## Cd3SSe2 (P-3m1)
DFT-PBEsol results
density of states within about 0.4 eV of the Fermi energy: 0.154 states/eV per atom

## Si2CGe (P-4m2)
DFT-PBEsol results
density of states within about 0.4 eV of the Fermi energy: 0.139 states/eV per atom

## W3VS8 (Pmm2), neutral V-on-W antisite (site 2 of 3), 24-atom cell
DFT-r2SCAN results
remark: doubtful
density of states within about 0.4 eV of the Fermi energy: 0.335 states/eV per atom

## HfSnS4 (C2/m), Al substituting for Sn, 16.7% Al
vdW-DF results
remark: doubtful
density of states within about 0.4 eV of the Fermi energy: 0.198 states/eV per atom

## TaNbC2 (P-6m2)
DFT-PBEsol results
density of states within about 0.4 eV of the Fermi energy: 0.387 states/eV per atom

## LiMnAs (P4/nmm), neutral point defect Va(Mn), 24-atom cell
DFT-r2SCAN results
density of states within about 0.4 eV of the Fermi energy: 0.201 states/eV per atom
spin polarisation in the vicinity of the Fermi level: 49.24 %
net magnetic moment of the simulation cell (spin only): 3.079 Bohr magnetons
highest spin moment of any atom: 3.814 Bohr magnetons

## Co2ZrSi2 (I4/mmm), neutral point defect Zr(Co), 25-atom cell
DFT-PBEsol results
density of states within about 0.4 eV of the Fermi energy: 0.545 states/eV per atom

## BaZrAl4SiGe3 (Pm)
RPBE results
remark: doubtful: the k-mesh, or the interpolation on it, may be too coarse
density of states within about 0.4 eV of the Fermi energy: 0.377 states/eV per atom

## 2H-BaCoO3 (P63/mmc), neutral Co vacancy, 30-atom cell
DFT-r2SCAN results
density of states within about 0.4 eV of the Fermi energy: 0.382 states/eV per atom
spin polarisation in the vicinity of the Fermi level: -98.70 %
net magnetic moment of the simulation cell (spin only): 8.996 Bohr magnetons
highest spin moment of any atom: 1.385 Bohr magnetons

## orthorhombic PtSi (Pnma), point defect Zn(Pt), 1 in 16
DFT-r2SCAN results
density of states within about 0.4 eV of the Fermi energy: 0.253 states/eV per atom

## TaMoSe2Te2 (P-6m2), point defect P(Se), 12.5% P
DFT (LDA) results
remark: doubtful
density of states within about 0.4 eV of the Fermi energy: 0.534 states/eV per atom

## HfZrCN (P3m1)
DFT-PBEsol results
density of states within about 0.4 eV of the Fermi energy: 0.319 states/eV per atom

## Si8C7Ge (Pm)
PW91 results
density of states within about 0.4 eV of the Fermi energy: 0.076 states/eV per atom

## 6R-CaSi2, point defect Cd(Ca), 1 in 8
DFT-r2SCAN results
density of states within about 0.4 eV of the Fermi energy: 0.171 states/eV per atom

## rock-salt HfN, neutral point defect Va(N), 32-atom cell
DFT-r2SCAN results
density of states within about 0.4 eV of the Fermi energy: 0.311 states/eV per atom

## MoB2 (P63/mmc), point defect C(B) (site 2 of 3), 12.5% C
r²SCAN+rVV10 results
density of states within about 0.4 eV of the Fermi energy: 0.401 states/eV per atom

## Nb3B2 (P4/mbm), point defect C(B), 1 in 12
DFT (LDA) results
density of states within about 0.4 eV of the Fermi energy: 0.300 states/eV per atom

## Sr2TiMoO6 (I4/m)
DFT (LDA) results
density of states within about 0.4 eV of the Fermi energy: 0.305 states/eV per atom

## D022 NbAl3, point defect Mn(Nb), 20% Mn
LDA (VWN) results
density of states within about 0.4 eV of the Fermi energy: 0.204 states/eV per atom
spin polarisation in the vicinity of the Fermi level: 5.81 %
net magnetic moment of the simulation cell (spin only): 1.883 Bohr magnetons
highest spin moment of any atom: 2.007 Bohr magnetons

## Hf2NbCN2 (P3m1), Mo substituting for Hf (next to 6 N), 1 in 8
DFT-PBEsol results
density of states within about 0.4 eV of the Fermi energy: 0.303 states/eV per atom

## Pt3PdGeSi3 (Pm)
DFT-r2SCAN results
density of states within about 0.4 eV of the Fermi energy: 0.256 states/eV per atom

## NbMo3S8 (P-6m2)
optB88-vdW results
density of states within about 0.4 eV of the Fermi energy: 0.191 states/eV per atom

## InGaNAs (P3m1), neutral point defect Cu(i), 36-atom cell
DFT-r2SCAN results
density of states within about 0.4 eV of the Fermi energy: 0.065 states/eV per atom

## Mo2V2SeTe7 (P3m1), neutral point defect Va(Te) (site 6 of 7), 36-atom cell
rVV10 results
density of states within about 0.4 eV of the Fermi energy: 0.394 states/eV per atom
spin polarisation in the vicinity of the Fermi level: 7.10 %
net magnetic moment of the simulation cell (spin only): 7.503 Bohr magnetons
highest spin moment of any atom: 1.613 Bohr magnetons

## Hf2Zr2CN3 (R3m)
DFT-r2SCAN results
density of states within about 0.4 eV of the Fermi energy: 0.276 states/eV per atom

## Ag3Al4 (I4/mmm), neutral point defect N(i), 35-atom cell
DFT-PBEsol results
density of states within about 0.4 eV of the Fermi energy: 0.336 states/eV per atom

## TiN, point defect Ta(Ti), 1 in 16
DFT (LDA) results
density of states within about 0.4 eV of the Fermi energy: 0.407 states/eV per atom

## MoN (P3m1)
DFT-PBE results
density of states within about 0.4 eV of the Fermi energy: 0.566 states/eV per atom

## CuRh2S4 (I41/amd)
DFT-PBE results
remark: doubtful
density of states within about 0.4 eV of the Fermi energy: 0.501 states/eV per atom

## ThB6 (Pm-3m)
DFT-PBEsol results
remark: doubtful: the k-mesh, or the interpolation on it, may be too coarse
density of states within about 0.4 eV of the Fermi energy: 0.247 states/eV per atom

## MoCrC2 (P-3m1), neutral point defect Va(Mo), 36-atom cell
DFT-PBE results
density of states within about 0.4 eV of the Fermi energy: 0.541 states/eV per atom

## HfGeSe3S, two-dimensional crystal
DFT (LDA) results
density of states within about 0.4 eV of the Fermi energy: 0.261 states/eV per atom